First-principles data

r2SCAN+rVV10 gives C$_{5}$H$_{5}$CoN$_{7}$O$_{2}$ (P2$_{1}$/c, monoclinic) a magnetisation μ$_{0M}$ of 0.17 T.
r²SCAN gives ZrMoFe$_{4}$ (F-43m, cubic) a magnetisation μ$_{0M}$ of 1.35 T and a spin polarisation at the Fermi level of 37 %.
r2SCAN+U gives K$_{2}$NaCeCl$_{6}$ (P2$_{1}$/c, monoclinic) a magnetisation μ$_{0M}$ of 0.039 T.
r2SCAN+rVV10 predicts that Cs$_{2}$MgPuBr$_{6}$ (Fm-3m, cubic) has a magnetisation μ$_{0M}$ of 0.20 T.